Relaxed structures from a DFT study of the reaction SH* → S* + H* (decomposition of an adsorbed fragment; the group's H moves to a surface Ge atom that is bonded to its site, and its S atom bonds to a surface Ge atom that is two bonds from its site) at neighbouring atoms of two dimers in one row (Ge-SH and Ge-H) on otherwise clean Ge(001)-2×1

They can include metastable forms and reference structures, such as a clean host or a free molecule. Learned potentials proposed many of the starting structures, and made any amorphous part.

A slab (Ge112H34S), relaxed in r2SCAN+rVV10 with the first 64 atoms held:
147
Lattice="16.001 0 0 0 16.001 0 0 0 25" pbc="T T F"
H 2 0.829 6
H 6 0.829 6
H 10.001 0.829 6
H 14.001 0.829 6
H 2 3.171 6
H 6 3.171 6
H 10.001 3.171 6
H 14.001 3.171 6
H 2 4.829 6
H 6 4.829 6
H 10.001 4.829 6
H 14.001 4.829 6
H 2 7.171 6
H 6 7.171 6
H 10.001 7.171 6
H 14.001 7.171 6
H 2 8.83 6
H 6 8.83 6
H 10.001 8.83 6
H 14.001 8.83 6
H 2 11.172 6
H 6 11.172 6
H 10.001 11.172 6
H 14.001 11.172 6
H 2 12.83 6
H 6 12.83 6
H 10.001 12.83 6
H 14.001 12.83 6
H 2 15.172 6
H 6 15.172 6
H 10.001 15.172 6
H 14.001 15.172 6
Ge 2 2 7
Ge 6 2 7
Ge 10.001 2 7
Ge 14.001 2 7
Ge 2 6 7
Ge 6 6 7
Ge 10.001 6 7
Ge 14.001 6 7
Ge 2 10.001 7
Ge 6 10.001 7
Ge 10.001 10.001 7
Ge 14.001 10.001 7
Ge 2 14.001 7
Ge 6 14.001 7
Ge 10.001 14.001 7
Ge 14.001 14.001 7
Ge 0 2 8.414
Ge 4 2 8.414
Ge 8.001 2 8.414
Ge 12.001 2 8.414
Ge 0 6 8.414
Ge 4 6 8.414
Ge 8.001 6 8.414
Ge 12.001 6 8.414
Ge 0 10.001 8.414
Ge 4 10.001 8.414
Ge 8.001 10.001 8.414
Ge 12.001 10.001 8.414
Ge 0 14.001 8.414
Ge 4 14.001 8.414
Ge 8.001 14.001 8.414
Ge 12.001 14.001 8.414
Ge 4.052 0 9.818
Ge 7.987 0 9.821
Ge 12.051 0 9.829
Ge 15.978 0 9.828
Ge 4.015 3.999 9.825
Ge 7.952 3.998 9.82
Ge 12.025 3.995 9.814
Ge 15.946 3.997 9.819
Ge 4.057 8 9.824
Ge 7.993 8.001 9.831
Ge 12.028 8 9.84
Ge 15.977 8.001 9.83
Ge 4.015 12.002 9.825
Ge 7.952 12.004 9.819
Ge 12.025 12.006 9.814
Ge 15.946 12.004 9.819
Ge 2.026 0 11.144
Ge 1.971 3.999 11.147
Ge 9.989 3.994 11.131
Ge 2.025 8.001 11.146
Ge 1.971 12.001 11.147
Ge 9.989 12.006 11.13
Ge 10.019 -0.001 11.159
Ge 10.009 8.001 11.202
Ge 6.022 -0.001 11.31
Ge 14.019 0 11.337
Ge 5.983 3.999 11.319
Ge 13.982 3.987 11.318
Ge 6.027 8 11.325
Ge 14.006 8.001 11.331
Ge 5.982 12.001 11.319
Ge 13.982 12.014 11.319
Ge 2 1.998 12.536
Ge 10.029 2.008 12.523
Ge 1.998 6.001 12.535
Ge 9.991 5.962 12.537
Ge 1.999 10 12.537
Ge 9.993 10.039 12.538
Ge 2 14.002 12.534
Ge 10.03 13.991 12.522
Ge 5.982 1.994 12.774
Ge 13.993 1.999 12.8
Ge 5.983 5.993 12.784
Ge 14.015 5.986 12.775
Ge 5.984 10.008 12.783
Ge 14.014 10.015 12.775
Ge 5.981 14.007 12.775
Ge 13.994 14.002 12.802
Ge 3.91 1.87 14.135
Ge 11.895 1.902 14.123
Ge 8.089 2.029 14.08
Ge 0.084 2.128 14.128
Ge 0.087 5.867 14.13
Ge 8.086 5.921 14.09
Ge 11.918 5.906 14.08
Ge 3.907 6.132 14.133
Ge 3.909 9.87 14.133
Ge 0.086 10.134 14.13
Ge 8.087 10.079 14.089
Ge 11.919 10.097 14.082
Ge 0.086 13.872 14.127
Ge 8.09 13.971 14.079
Ge 3.909 14.133 14.134
Ge 11.895 14.101 14.123
Ge 0.984 0 14.919
Ge 9.11 -0.001 14.941
Ge 3.011 4.001 14.919
Ge 0.979 8 14.917
Ge 3.012 12.001 14.919
Ge 8.796 8 15.131
Ge 11.233 8.001 15.116
Ge 11.302 3.932 15.388
Ge 8.796 3.976 15.384
Ge 8.796 12.024 15.384
Ge 11.301 12.071 15.388
Ge 11.483 0 15.714
Ge 0.621 3.996 15.744
Ge 3.372 8.001 15.75
Ge 0.621 12.004 15.745
Ge 3.377 0.001 15.751
H 8.203 3.947 16.8
H 8.201 12.052 16.799
S 10.018 8 17.038
